Computed values

1. monoclinic NbAlO$_4$ (C2/m, no. 12): WC (remark: doubtful) m$_h$* (harmonic average over directions) 3.024 mₑ
2. C$_{22}$H$_{25}$Br$_2$NO$_2$S$_2$Ge (P$\bar{1}$, no. 2): r2SCAN+D3(BJ) m$_h$* (harmonic average over directions) 3.523 mₑ
3. AlGaAs$_2$ (P$\bar{4}$m2, no. 115), shear strain of +3.6% between the [100] and [001] directions: AM05 m$_h$* (harmonic average over directions) 0.160 mₑ, ΔE vs. the undeformed cell 4.922 meV atom⁻¹, shear stress 1.911 GPa
4. IrNTe (P2$_1$/c, no. 14): GGA-PBEsol (remark: doubtful) m$_h$* (harmonic average over directions) 0.475 mₑ
5. NaScSSe (R3m): r²SCAN m$_h$* (harmonic average over directions) 0.471 mₑ
6. AuNCO (Pm, no. 6): optB88-vdW (remark: doubtful) m$_h$* (harmonic average over directions) 2.316 mₑ
7. Tl2GeSe3 (P-1), -1.5% biaxial strain in the (001) plane: r²SCAN m$_h$* (harmonic average over directions) 0.846 mₑ, ΔE vs. the undeformed cell 1.639 meV atom⁻¹, average in-plane stress (σ$_{xx}$ + σ$_{yy}$)/2 (tensile > 0) -0.501 GPa
8. HfHg$_3$Se$_2$Br$_6$ (P2$_1$/c, no. 14), shear strain of +2.25% between the [100] and [010] directions: r²SCAN m$_h$* (harmonic average over directions) 1.686 mₑ, ΔE vs. the undeformed cell 0.627 meV atom⁻¹, shear stress 0.286 GPa
9. CdZn4S2Se3 (Imm2): r²SCAN m$_h$* (harmonic average over directions) 0.356 mₑ
10. CaPb2Te3 (Immm), +1% uniaxial strain along [010]: GGA-PBEsol m$_h$* (harmonic average over directions) 0.149 mₑ, ΔE vs. the undeformed cell 1.050 meV atom⁻¹, uniaxial stress σ (positive in tension) 1.080 GPa
11. SnCdK$_2$I$_6$ (R3, no. 146), under biaxial strain of -2% in the (0001) plane: GGA-PBEsol m$_h$* (harmonic average over directions) 0.617 mₑ, ΔE vs. the undeformed cell 2.807 meV atom⁻¹, average in-plane stress (σ$_{xx}$ + σ$_{yy}$)/2 (tensile > 0) -0.521 GPa
12. GaTlLi$_2$Se$_4$ (Aem2, no. 39): OFR2 m$_h$* (harmonic average over directions) 0.782 mₑ
13. Pb4H6Cl10Si4 (P-1), at 3 GPa: r2SCAN+D3(BJ) (remark: doubtful) m$_h$* (harmonic average over directions) 0.610 mₑ
14. La2LuAlO6 (I4/m): r²SCAN (remark: doubtful) m$_h$* (harmonic average over directions) 1.310 mₑ
15. Rb2K2ZnBi2 (R-3m, #166): optB88-vdW m$_h$* (harmonic average over directions) 1.278 mₑ
16. SO$_2$ (Aea2, no. 41), pressure: 6 GPa: r²SCAN m$_h$* (harmonic average over directions) 1.417 mₑ
17. Hg$_3$Mg$_2$Te$_5$ (I$\bar{4}$m2, no. 119), +1.6% (001) biaxial strain, out-of-plane dimension fixed: GGA-PBEsol (remark: doubtful: the gap is so narrow that the bands may be inverted) m$_h$* (harmonic average over directions) 0.075 mₑ
18. ZnPb$_3$SeTe$_3$ (P3m1, no. 156): DFT-LDA m$_h$* (harmonic average over directions) 0.429 mₑ, median of the energy distribution of optical transitions 3.257 eV
19. C$_6$H$_8$N$_2$O$_2$ (P2$_1$/c, no. 14), under biaxial strain of +2.4% in the (001) plane: optB88-vdW m$_h$* (harmonic average over directions) 3.237 mₑ
20. Bi2TeO6 (Aea2), +0.75% biaxial strain in the (001) plane: GGA-PBEsol m$_h$* (harmonic average over directions) 2.804 mₑ, ΔE vs. the undeformed cell 0.799 meV atom⁻¹, average in-plane stress (σ$_{xx}$ + σ$_{yy}$)/2 (tensile > 0) 1.604 GPa
21. C$_{28}$H$_{26}$Pb$_2$ (P$\bar{1}$, no. 2): TASK (remark: doubtful) m$_h$* (harmonic average over directions) 6.750 mₑ
22. Sn$_2$As$_2$Te$_5$ (P$\bar{3}$m1, no. 164): LDA (VWN) (remark: doubtful: the gap is so narrow that the bands may be inverted) m$_h$* (harmonic average over directions) 0.055 mₑ
23. tetragonal tungsten bronze Nb$_5$LaK$_2$O$_{15}$ (P4/mbm, no. 127), under biaxial strain of -2.4% in the (001) plane: r²SCAN (remark: doubtful: two programs disagree under PBEsol) m$_h$* (harmonic average over directions) 3.271 mₑ
24. ReSrF$_6$ (R$\bar{3}$, no. 148): GGA-PBEsol (remark: doubtful) m$_h$* (harmonic average over directions) 8.603 mₑ
25. Cd$_4$KRbCs$_2$P$_4$ (C2/m, no. 12), under biaxial strain of +1% in the (010) plane: GGA-PBEsol (remark: doubtful: the gap is so narrow that the bands may be inverted) m$_h$* (harmonic average over directions) 0.065 mₑ
26. AlCsS$_2$ (C2/c, no. 15): PBEsol+D3(BJ) m$_h$* (harmonic average over directions) 2.009 mₑ
27. Mg3MoN4 (Pmn21), +1.5% biaxial strain in the (010) plane: MS-B86bl (remark: doubtful) m$_h$* (harmonic average over directions) 1.760 mₑ
28. CsMgAlP2 (C2/m): r²SCAN (remark: doubtful) m$_h$* (harmonic average over directions) 1.332 mₑ
29. AgAuZnSiS4 (I-4): optB88-vdW m$_h$* (harmonic average over directions) 0.979 mₑ
30. tetragonal LaVO4 (I41/amd): SOGGA (remark: doubtful) m$_h$* (harmonic average over directions) 1.463 mₑ
31. K3SeF (Pm-3m), on the lattice of K3TeF: r²SCAN m$_h$* (harmonic average over directions) 1.012 mₑ, Voigt–Reuss–Hill shear modulus 12.92 GPa, Hill-averaged Young's modulus 30.76 GPa, C11 40.03 GPa, C12 4.87 GPa
32. K$_2$Se$_5$ (C2/m, no. 12): WC (remark: doubtful: the gap is so narrow that the bands may be inverted) m$_h$* (harmonic average over directions) 0.408 mₑ